Simulation summary

[r²SCAN] hexagonal Ru (ruthenium) (P63/mmc), phosphorus in an interstitial position, most stable site, P next to 6 Ru: shortest P-Ru distance = 2.14 Å, distance of P from the nearest ideal Ru site = 1.89 Å
[r²SCAN] cubic Cu (copper) (Fm-3m), Ti-N pair (Ti on Cu's site and interstitial N), 108-site supercell, 4.09 Å apart, sharing 1 host neighbour, N beside 6 Cu: shortest N-Cu distance = 1.90 Å
[scalar-relativistic Hartree-Fock] an isolated pair of neutral Ti and Br atoms, lowest electronic state found, head-on collision, by centre-of-mass energy (remark: not checked against measurements): distance of closest approach (at 1 eV) = 1.891 Å, distance of closest approach (at 3 eV) = 1.802 Å, distance of closest approach (at 10 eV) = 1.611 Å, distance of closest approach (at 30 eV) = 1.362 Å, distance of closest approach (at 100 eV) = 1.054 Å, distance of closest approach (at 300 eV) = 0.800 Å
[r²SCAN] zinc-blende Si0.5Ge0.5, cadmium dopant on a silicon site, an ordered alloy, net spin 1 μB at charge -1 and 0 μB at charge -2 (remark: less sure for a partly filled level; such energies were too low in their lab check): vertical emission energy if radiative (electron capture at charge -1) = 0.30 eV, vertical photoionization energy (electron release from charge -2) = 0.39 eV, vertical emission energy if radiative (hole capture at charge -2) = 0.38 eV, vertical photoionization energy (hole release from charge -1) = 0.47 eV
[PBE0-D3(BJ)//ωB97X-D3(BJ)] gas-phase dissociative ionization e⁻ + ZnEt2(PMe3) → ZnEt(PMe3)⁺ + C2H5 + 2 e⁻ (remark: not checked against measurements): thermochemical threshold energy at 0 K = 7.08 eV
[r²SCAN] rhombohedral perovskite lanthanum aluminate, fluorine in an interstitial position, in the lowest form on its migration path (remark: rough, as the host's stress is far from linear; a rival form or path lies close; depends on the cell's size; not checked against measurements): lowest principal value of the elastic dipole (positive if it expands the crystal) (charge -1, Fermi level at the valence band top) = 7.2 eV, middle principal value of the elastic dipole (positive if it expands the crystal) (charge -1, Fermi level at the valence band top) = 8.6 eV, highest principal value of the elastic dipole (positive if it expands the crystal) (charge -1, Fermi level at the valence band top) = 37.4 eV
[r2SCAN+rVV10] amorphous SiO2 with 4.1 OH/nm², butylamine adsorbed, 1.45 nm² cell (remark: not checked against measurements; one patch of a glass that a learned potential made; the slab has a lower form): molecular adsorption energy (negative if bound) = -1.31 eV
[transition-state theory on ωB97M-V//r2SCAN+rVV10] β-Si3N4(0001) with 6.0 OH and 6.0 NH per nm², reaction N-H* + Hf(NMe2)4 → N-Hf(NMe2)3* + HNMe2 (Hf(NMe2)4 = tetrakis(dimethylamido)hafnium), 1.50 nm² cell, gas at 10 Pa (remark: r2SCAN+rVV10 missed its lab check on sticking probabilities; an upper limit; from a constrained structure, not a true saddle; the slab has a lower form; with estimated vibrations): log10 of the rate constant of the reaction from the adsorbed state in s⁻¹ (250 °C) = 7.6
[HISS] alpha-alumina, aluminum vacancy defect, net spin 2 μB at charge -1 and 1 μB at charge -2, in a metastable form at charge -1 (remark: from an extrapolated curve; such barriers missed their lab check, and real ones can be far lower): classical capture barrier from the configuration-coordinate curves (hole capture at charge -2) = 0.07 eV
[HSE06 on r2SCAN geometries] InGaZnO4 in the amorphous state, Ga atom (bonded to 4 O; to 5 O without the defect; 2.39 Å from the defect) at an O vacancy (charge 0; the missing O was bonded to 2 In, 1 Ga and 1 Zn; nearest metals In at 2.1 Å, Zn at 2.2 Å, In at 2.3 Å, Ga at 2.4 Å and Zn at 3.3 Å) (remark: such values missed their lab check; a learned potential made the glass): quadrupole coupling C_Q of ⁷¹Ga = 39.1 MHz
[PBE0-D3(BJ)] gaseous [Zn(NHMe)2]2: dipole moment = 0.32 D, HOMO energy = -5.55 eV, computed HOMO-LUMO gap = 4.95 eV, zero-point energy = 569.2 kJ/mol, standard entropy at 298 K = 560 J/(mol K), harmonic wavenumber of the strongest infrared band = 2967 cm-1
[harmonic transition-state theory on RPBE//rev-vdW-DF2] the reaction MoO(OH)Cl2* + H* → MoOCl2* + H2O* on Si-terminated hexagonal MoSi2(10-11): log10 of the forward rate constant in s⁻¹ (200 °C, per site at unit coverages) = -3.3, log10 of the forward rate constant in s⁻¹ (300 °C, per site at unit coverages) = -0.5, log10 of the forward rate constant in s⁻¹ (400 °C, per site at unit coverages) = 1.5, log10 of the backward rate constant in s⁻¹ (300 °C, per site at unit coverages) = 1.1
[ωB97X-D3(BJ)] the reactant complex of the gas-phase reaction SiCl3(CH2CH2CH3) + HOSiH2OSiH2OH → SiCl2(CH2CH2CH3)(OSiH2OSiH2OH) + HCl, singlet; second reactant: a molecular model of a pair of neighbouring silanols; surface modeled: silica: entropy at 298 K and 1 bar relative to the separated reactants = -175.1 J/(mol K), total Hirshfeld charge on the first reactant's atoms = 0.07 e
[HISS] monoclinic zirconia, hydrogen in an interstitial position, net spin 0 μB at charge +1 and 1 μB at charge 0 (remark: one charge is never the lowest (negative U); such values missed their lab check): relaxation energy (charge +1, from the geometry of charge 0) = 0.98 eV, Huang Rhys factor (charge +1, from the geometry of charge 0) = 18, effective phonon energy (charge +1, along the +1/0 configuration coordinate) = 47 meV, effective phonon energy (charge 0, along the +1/0 configuration coordinate) = 43 meV
[scalar-relativistic LDA] pair of neutral Co and Pb atoms in vacuum, lowest electronic state found, relative to the separate atoms (remark: not checked against measurements; lacks spin-orbit coupling, which matters here): interaction energy (1 Å apart) = 185.2 eV, interaction energy (1.1 Å apart) = 118.0 eV, interaction energy (1.2 Å apart) = 74.79 eV, interaction energy (1.3 Å apart) = 46.69 eV, interaction energy (1.4 Å apart) = 28.76 eV, interaction energy (1.5 Å apart) = 17.03 eV
[PBEsol ΔSCF on r2SCAN+rVV10 geometries] clean (110) surface of molybdenum, O atom (bonded to Mo, and to 3 Mo of the surface) of intact adsorbed MoO2Cl2, coverage 0.89 per nm² (remark: not checked against measurements; partly dissociated, with a bond stretched by over 18%; at best metastable, as a reacted form is lower): core-level O 1s binding-energy shift (relative to O bonded to Mo in gaseous MoO2Cl2, after adding the adsorbate-free surface's work function) = -2.62 eV
[r²SCAN] amorphous In-Ga-Zn oxide (In:Ga:Zn = 4:1:1), O atom (bonded to 3 In and 1 Zn; 3.56 Å from the defect) at interstitial H (charge -1; as a hydroxyl; nearest metals In at 2.5 Å, Zn at 2.6 Å, In at 2.7 Å, In at 2.7 Å and In at 3.0 Å) (remark: such values missed their lab check; a learned potential made the glass; it may ionize in a larger cell; metals trap two of the electrons, and in HSE06 such forms are almost never as stable as charge +1): quadrupole coupling C_Q of ¹⁷O = -1.18 MHz, field-gradient asymmetry η = 0.49
[ωB97M-V//ωB97X-D3(BJ)] the gas-phase ion-pair formation e⁻ + Si(NMe2)(OMe) → Si(OMe)⁺ + NMe2⁻ + e⁻ (remark: not checked against measurements): thermochemical threshold energy at 0 K = 9.56 eV
[r2SCAN+rVV10] orthorhombic Pca2_1 Hf0.5Zr0.5O2 with Y and Ce on 12.5% and 6.25% of the cation sites and compensating V_O on 3.12% of the O sites, stress-free, one quasi-random Hf13Zr13Y4Ce2O62 cell, single domain, axis 1 the long one and 3 along the polarization as counted from fluorite (remark: not checked against measurements; the polar phase is strongly distorted; a more distorted form of the stress-free polar phase is lower): elastic constant C44 = 72 GPa, elastic constant C55 = 65 GPa, elastic constant C66 = 83 GPa
[CCSD(T)//ωB97X-D3(BJ)] electron-impact fragmentation of Si2HCl5 gas into the cation SiHCl2SiCl2⁺ and the atomic anion Cl⁻, parent molecule: pentachlorodisilane (remark: not checked against measurements): thermochemical threshold energy at 0 K = 8.55 eV
[harmonic transition-state theory on rev-vdW-DF2] the reaction Al(CH3CH(CH2)CH3)(CH3CH(CH3)O)* → Al(CH3CH(CH3)O)* + CH3CH(CH2)CH3* on Al-terminated γ-TiAl(110) (remark: this method missed its lab check on barriers): log10 of the forward rate constant in s⁻¹ (200 °C) = 2.5, log10 of the forward rate constant in s⁻¹ (300 °C) = 4.3, log10 of the forward rate constant in s⁻¹ (400 °C) = 5.6, log10 of the backward rate constant in s⁻¹ (300 °C, per site at unit coverages) = 11.0
[HSE06] bixbyite In2O3 (Ia-3), Ga on In's site next to a vacancy of In, charge 0, spin 1/2, on the In site with 6 O at a mean 2.19 Å and the In site with 6 O at a mean 2.19 Å, about C1 symmetry, nucleus: O with 1 O at 1.31 Å and 2 In at 2.44 to 2.47 Å, 1.31 Å from the atom with the most spin: isotropic ¹⁷O hyperfine coupling a = -48.0 MHz, axial ¹⁷O hyperfine coupling b (A∥ = a + 2b) = -81.5 MHz, net spin on the atom (in its Voronoi cell) = 0.462 electrons, net s spin on the atom (in its PAW sphere) = 0.009 electrons, net p spin on the atom (in its PAW sphere) = 0.385 electrons
[r²SCAN] one N atom replacing one O atom in amorphous In-Ga-Zn oxide (In:Ga:Zn atomic ratio 2:1:2), at an O site originally bonded to Ga at 1.82 Å, Ga at 1.85 Å, Zn at 1.98 Å (remark: a learned potential made the glass; not checked against measurements, and a related check on crystals missed; a single hole may be bound too weakly; one site in one model): effective correlation energy U = 0.45 eV
[HISS] N_O defect in a-In-Zn-O (In/Zn = 2/1), at an O site originally bonded to In at 2.04 Å, In at 2.05 Å, In at 2.11 Å (remark: a learned potential made the glass; not checked against measurements, and a related check on crystals missed; one site in one model): reaction energy of filling the O vacancy (negative if favourable) (from ½N2, charge 0 when empty and -1 when filled, Fermi level at the conduction band minimum) = 0.67 eV, reaction energy of filling the O vacancy (negative if favourable) (from ½N2, charge +2 when empty and -1 when filled, Fermi level at the conduction band minimum) = 0.30 eV